Calculations on RbAuCl3 in C2/m with an independent-particle absorption spectrum (r2SCAN+rVV10, shifted to HSE06's gap) yield a calculated blueshift of the optical absorption onset from the electronic band gap of 0.09 eV.
Calculations on LiSiC2 in P-3m1 (gap: HSE06, wavelength: 589, thickness: 500) with an independent-particle absorption spectrum (r2SCAN, shifted to HSE06's gap) yield a calculated blueshift of the optical absorption onset from the electronic band gap of 0.10 eV, a n at 589 nm of 2.51 and a birefringence value (Δn) at λ = 589 nm of 0.136.
With an independent-particle absorption spectrum (r2SCAN+rVV10, shifted to HSE06's gap), we obtain for Na11Si6As5Te22 in C2 (gap: HSE06, wavelength: 589, thickness: 30) a calculated blueshift of the optical absorption onset from the electronic band gap of 0.12 eV, a n at 589 nm of 4.55 and a birefringence value (Δn) at λ = 589 nm of 1.286.
Calculations on KAuPo in Pmma (gap: HSE06, wavelength: 589, thickness: 500) with an independent-particle absorption spectrum (PBEsol, shifted to HSE06's gap) yield a calculated blueshift of the optical absorption onset from the electronic band gap of 0.92 eV, a spread in the absorption edge across light polarizations of 0.13 eV, a linear absorption coefficient at a wavelength of 589 nm of 0.05 per μm, a maximum theoretical power conversion efficiency (PCE) of a solar absorber layer 500 nm thick of 7.4 %, a n at 589 nm of 3.30 and a birefringence value (Δn) at λ = 589 nm of 1.696.
With an independent-particle absorption spectrum (r2SCAN+rVV10, shifted to HSE06's gap), we obtain for KHgScS3 in P21/m (gap: HSE06, wavelength: 589, thickness: 500) a calculated blueshift of the optical absorption onset from the electronic band gap of 0.51 eV and a spread in the absorption edge across light polarizations of 0.18 eV.
Calculations on rhombohedral Bi2Te3 in R-3m (gap: own, wavelength: 589, thickness: 500) with r2SCAN+D3 yield a calculated blueshift of the optical absorption onset from the electronic band gap of 0.24 eV, a calculated Kane energy parameter of the lowest vertical band-to-band transition of 0.52 eV, a spread in the absorption edge across light polarizations of 0.02 eV, a linear absorption coefficient at a wavelength of 589 nm of 100.34 per μm and a maximum theoretical power conversion efficiency (PCE) of a solar absorber layer 500 nm thick of 20.7 %.
With an independent-particle absorption spectrum (r2SCAN, shifted to HSE06's gap), we obtain for CsLuF4 in Cmcm (gap: HSE06, wavelength: 589, thickness: 500) a calculated blueshift of the optical absorption onset from the electronic band gap of 0.23 eV, a spread in the absorption edge across light polarizations of 0.05 eV, a linear absorption coefficient at a wavelength of 589 nm of 0.00 per μm, a maximum theoretical power conversion efficiency (PCE) of a solar absorber layer 500 nm thick of 0.0 %, a n at 589 nm of 1.45 and a birefringence value (Δn) at λ = 589 nm of 0.015.
With an independent-particle absorption spectrum (r2SCAN, shifted to HSE06's gap), we obtain for gamma-Si3N4 in Fd-3m (gap: HSE06, wavelength: 589, thickness: 500) a calculated blueshift of the optical absorption onset from the electronic band gap of 1.14 eV, a n at 589 nm of 2.19 and a birefringence value (Δn) at λ = 589 nm of 0.000. Measurements on Si3N4 (phase not stated) find a refractive index of 2 (at 500 nm).
With an independent-particle absorption spectrum (r2SCAN+rVV10, shifted to HSE06's gap), we obtain for LiAgGe2Te3 in R3m (gap: HSE06, wavelength: 589, thickness: 500) a calculated blueshift of the optical absorption onset from the electronic band gap of 0.17 eV, a spread in the absorption edge across light polarizations of 0.05 eV, a linear absorption coefficient at a wavelength of 589 nm of 67.63 per μm, a maximum theoretical power conversion efficiency (PCE) of a solar absorber layer 500 nm thick of 28.0 %, a n at 589 nm of 5.87 and a birefringence value (Δn) at λ = 589 nm of 1.313.
With DFT (r2SCAN), we obtain for cubic perovskite CsCdF3 in Pm-3m (gap: own, wavelength: 589, thickness: 500) a calculated blueshift of the optical absorption onset from the electronic band gap of 1.23 eV, a calculated Kane energy parameter of the lowest vertical band-to-band transition of 5.18 eV, a spread in the absorption edge across light polarizations of 0.00 eV, a linear absorption coefficient at a wavelength of 589 nm of 0.00 per μm, a maximum theoretical power conversion efficiency (PCE) of a solar absorber layer 500 nm thick of 0.0 % and a n at 589 nm of 1.63.
Calculations on Cs2TlBiH2 in Imm2 (gap: own, wavelength: 589, thickness: 500) with DFT (r2SCAN) yield a calculated blueshift of the optical absorption onset from the electronic band gap of 0.13 eV, a calculated Kane energy parameter of the lowest vertical band-to-band transition of 0.24 eV, a spread in the absorption edge across light polarizations of 0.47 eV, a linear absorption coefficient at a wavelength of 589 nm of 21.85 per μm, a maximum theoretical power conversion efficiency (PCE) of a solar absorber layer 500 nm thick of 23.8 % and a n at 589 nm of 2.56.
With an independent-particle absorption spectrum (r2SCAN+rVV10, shifted to HSE06's gap), we obtain for Cs2CrCl6 in I4/mmm (gap: HSE06, wavelength: 589, thickness: 500) a calculated blueshift of the optical absorption onset from the electronic band gap of 0.21 eV, a spread in the absorption edge across light polarizations of 0.31 eV, a linear absorption coefficient at a wavelength of 589 nm of 2.03 per μm, a maximum theoretical power conversion efficiency (PCE) of a solar absorber layer 500 nm thick of 24.0 %, a n at 589 nm of 1.88 and a birefringence value (Δn) at λ = 589 nm of 0.029.
Calculations on Na3Br3(ClO2)2 in C2/m (gap: HSE06, wavelength: 589, thickness: 500) with an independent-particle absorption spectrum (r2SCAN, shifted to HSE06's gap) yield a calculated blueshift of the optical absorption onset from the electronic band gap of 0.00 eV, a spread in the absorption edge across light polarizations of 0.14 eV, a linear absorption coefficient at a wavelength of 589 nm of 0.00 per μm, a maximum theoretical power conversion efficiency (PCE) of a solar absorber layer 500 nm thick of 2.7 %, a n at 589 nm of 1.96 and a birefringence value (Δn) at λ = 589 nm of 0.777.
Calculations on In2Se2S in Cc (gap: own, wavelength: 589, thickness: 500) with DFT-PBEsol yield a calculated blueshift of the optical absorption onset from the electronic band gap of 0.11 eV, a calculated Kane energy parameter of the lowest vertical band-to-band transition of 3.89 eV, a spread in the absorption edge across light polarizations of 0.31 eV, a linear absorption coefficient at a wavelength of 589 nm of 7.84 per μm, a maximum theoretical power conversion efficiency (PCE) of a solar absorber layer 500 nm thick of 26.6 % and a n at 589 nm of 3.33.
With an independent-particle absorption spectrum (r2SCAN+rVV10, shifted to G0W0's gap), we obtain for HfGeAs2Te6 in Cm (gap: G0W0, wavelength: 1064, thickness: 500) a calculated blueshift of the optical absorption onset from the electronic band gap of 0.04 eV, a linear absorption coefficient at a wavelength of 1064 nm of 6.24 per μm, a n at 1064 nm of 4.62 and a birefringence value (Δn) at λ = 1064 nm of 1.276.
Calculations on InSn2Cl5 in P21/c (gap: HSE06, wavelength: 589, thickness: 500) with an independent-particle absorption spectrum (r2SCAN+rVV10, shifted to HSE06's gap) yield a calculated blueshift of the optical absorption onset from the electronic band gap of 0.20 eV, a n at 589 nm of 2.36 and a birefringence value (Δn) at λ = 589 nm of 0.073.
With DFT (r2SCAN), we obtain for MgNiO3 in R-3 (gap: own, wavelength: 589, thickness: 500) a calculated blueshift of the optical absorption onset from the electronic band gap of 0.10 eV, a spread in the absorption edge across light polarizations of 0.00 eV, a linear absorption coefficient at a wavelength of 589 nm of 31.50 per μm and a maximum theoretical power conversion efficiency (PCE) of a solar absorber layer 500 nm thick of 26.6 %.
Calculations on CsLu2F7 in Cmmm (gap: own, wavelength: 165, thickness: 500) with DFT (r2SCAN) yield a calculated blueshift of the optical absorption onset from the electronic band gap of 0.34 eV, a calculated Kane energy parameter of the lowest vertical band-to-band transition of 0.52 eV, a spread in the absorption edge across light polarizations of 0.47 eV, a linear absorption coefficient at a wavelength of 165 nm of 1.35 per μm, a maximum theoretical power conversion efficiency (PCE) of a solar absorber layer 500 nm thick of 0.0 % and a n at 165 nm of 1.78.
With an independent-particle absorption spectrum (r2SCAN+rVV10, shifted to HSE06's gap), we obtain for KI2Cl in P2/m (gap: HSE06, wavelength: 589, thickness: 500) a calculated blueshift of the optical absorption onset from the electronic band gap of 0.64 eV, a linear absorption coefficient at a wavelength of 589 nm of 0.01 per μm, a maximum theoretical power conversion efficiency (PCE) of a solar absorber layer 500 nm thick of 5.8 % and a birefringence value (Δn) at λ = 589 nm of 1.551.
With an independent-particle absorption spectrum (r2SCAN+rVV10, shifted to HSE06's gap), we obtain for Sr(N3)Cl in P21/m (gap: HSE06, wavelength: 589, thickness: 500) a calculated blueshift of the optical absorption onset from the electronic band gap of 0.21 eV, a spread in the absorption edge across light polarizations of 0.32 eV, a linear absorption coefficient at a wavelength of 589 nm of 0.00 per μm, a maximum theoretical power conversion efficiency (PCE) of a solar absorber layer 500 nm thick of 0.0 %, a n at 589 nm of 1.91 and a birefringence value (Δn) at λ = 589 nm of 0.639.
Calculations on NbOCl2 (niobium oxide dichloride) in Fddd (gap: HSE06, wavelength: 420, thickness: 500) with an independent-particle absorption spectrum (r2SCAN+rVV10, shifted to HSE06's gap) yield a calculated blueshift of the optical absorption onset from the electronic band gap of 0.15 eV, a n at 420 nm of 2.63 and a birefringence value (Δn) at λ = 420 nm of 0.993.
Calculations on MgInCl3 in Pnma (gap: G0W0, wavelength: 230, thickness: 500) with an independent-particle absorption spectrum (r2SCAN+rVV10, shifted to G0W0's gap) yield a calculated blueshift of the optical absorption onset from the electronic band gap of 0.00 eV, a n at 230 nm of 2.44 and a birefringence value (Δn) at λ = 230 nm of 0.619.
Calculations on KTlTe3 in Cc (gap: own, wavelength: 2000, thickness: 500) with r2SCAN+rVV10 yield a calculated blueshift of the optical absorption onset from the electronic band gap of 0.29 eV, a calculated Kane energy parameter of the lowest vertical band-to-band transition of 0.49 eV, a spread in the absorption edge across light polarizations of 0.13 eV, a linear absorption coefficient at a wavelength of 2000 nm of 0.00 per μm and a maximum theoretical power conversion efficiency (PCE) of a solar absorber layer 500 nm thick of 24.6 %.
With an independent-particle absorption spectrum (r2SCAN, shifted to HSE06's gap), we obtain for AgAlO2 (silver aluminate) in I-42d (gap: HSE06, wavelength: 532, thickness: 500) a calculated blueshift of the optical absorption onset from the electronic band gap of 0.45 eV, a spread in the absorption edge across light polarizations of 0.24 eV, a linear absorption coefficient at a wavelength of 532 nm of 0.00 per μm, a maximum theoretical power conversion efficiency (PCE) of a solar absorber layer 500 nm thick of 6.4 %, a n at 532 nm of 1.96 and a birefringence value (Δn) at λ = 532 nm of 0.015.